Computed values

* InScY$_{2}$F$_{12}$ [I$\bar{4}$2m]: SevenNet-l3i5+D3(BJ) (machine-learned potential) heat of formation -3.69 eV per atom
* Cd$_{2}$ZnMg$_{9}$O$_{12}$ [C2/m]: vdW-DF (remark: doubtful: it includes the strain energy of another functional's geometry) heat of formation -2.62 eV per atom
* MgZnO2 [Pmc21]: DFT (LDA) (remark: doubtful: it includes the strain energy of another functional's geometry) heat of formation -2.17 eV per atom
* Zn$_{3}$Cd$_{2}$S$_{3}$Te$_{2}$ [R3m]: r2SCAN+D4 (remark: doubtful: it includes the strain energy of another functional's geometry) heat of formation -0.69 eV per atom
* Ti$_{2}$ZrC [P6$_{3}$/mmc]: DFT-r2SCAN (remark: doubtful: it includes the strain energy of another functional's geometry) heat of formation -0.53 eV per atom
* GaIn$_{2}$Al$_{3}$Se$_{6}$, nanosheet: PET-MAD-S 1.6 (machine-learned potential) heat of formation -0.75 eV per atom
* BiSbSeSTe [P2/m]: PET-MAD-S 1.6+D3(BJ) (machine-learned potential) heat of formation -0.29 eV per atom
* In$_{3}$GaO$_{6}$ [R3]: optB88-vdW heat of formation -1.90 eV per atom
* Al4AsPSb2 [Pm]: rSCAN (remark: doubtful: it includes the strain energy of another functional's geometry) heat of formation -0.46 eV per atom
* HfZrSi2C4 [Cm]: DFT-PBEsol heat of formation -0.06 eV per atom
* BaCaSn2O6 [Fm-3m]: PW91 heat of formation -2.15 eV per atom
* BiSb$_{3}$SeTe$_{5}$ [Cm]: DFT-PBE heat of formation -0.17 eV per atom
* Mo$_{4}$Te$_{3}$S$_{5}$ [Cm]: r2SCAN+D3(BJ) heat of formation -0.75 eV per atom
* AlGa$_{3}$B$_{2}$AsSb$_{5}$ [Cm]: PET-OMat-S (machine-learned potential) heat of formation 0.13 eV per atom
* In$_{4}$As$_{3}$P [P$\bar{4}$3m]: DFT (LDA) heat of formation -0.21 eV per atom
* 1T-CrTe$_{2}$: rev-vdW-DF2 heat of formation -0.15 eV per atom
* 3C-SiC [F-43m]: rSCAN (remark: doubtful: it includes the strain energy of another functional's geometry) heat of formation -0.36 eV per atom [experiment: formation enthalpy = -65.3 kJ/mol (β, cubic, 298 K)]
* Sn$_{3}$PbO$_{4}$ [Pmm2], nanosheet, 1 ML: MACE-MPA-0+D3(BJ) (machine-learned potential) heat of formation -1.32 eV per atom
* CdBa$_{5}$O$_{6}$ [Pmmm]: SevenNet-l3i5 (machine-learned potential) heat of formation -2.21 eV per atom
* Ti2SiGe [P2/m]: BLYP (remark: doubtful: it includes the strain energy of another functional's geometry) heat of formation -0.28 eV per atom
* BAs [P63/mmc]: rev-vdW-DF2 heat of formation 0.42 eV per atom
* Mo$_{3}$SiC$_{4}$ [P$\bar{4}$3m]: DFT-PBE heat of formation 0.42 eV per atom
* TiZrHf$_{2}$N$_{4}$Br$_{4}$ [Fmm2], nanosheet, 1 ML: SCAN (remark: doubtful: it includes the strain energy of another functional's geometry) heat of formation -1.91 eV per atom
* NaTl-type LiZn [Fd-3m]: DFT-PBEsol heat of formation -0.19 eV per atom
* 4H-SnS$_{2}$: PBEsol+D3(BJ) heat of formation -0.61 eV per atom [experiment: SnS2 (berndtite, P-3m1): formation enthalpy = -153.6 kJ/mol, or -0.53049 eV/atom (298 K)]
* orthorhombic perovskite ZrCaS$_{3}$: DFT-r2SCAN (remark: doubtful: it includes the strain energy of another functional's geometry) heat of formation -2.04 eV per atom
* TiGeO$_{4}$ [Cmmm]: DFT (LDA) (remark: doubtful: it includes the strain energy of another functional's geometry) heat of formation -2.70 eV per atom
* InZrC$_{2}$ [P2/m]: rev-vdW-DF2 (remark: doubtful: it includes the strain energy of another functional's geometry) heat of formation 0.38 eV per atom
* Cu$_{2}$NF [P$\bar{4}$m2]: r2SCAN+D3(BJ) (remark: doubtful: it includes the strain energy of another functional's geometry) heat of formation -0.21 eV per atom
* In3PAsSb [Imm2]: DFT-PBE (remark: doubtful: it includes the strain energy of another functional's geometry) heat of formation -0.17 eV per atom
* Cd6SeS5 [P31m]: DFT-PBEsol heat of formation -0.63 eV per atom
* VS$_{2}$ [P$\bar{3}$m1], nanosheet, 1 ML: PBE+D3(BJ) heat of formation -0.87 eV per atom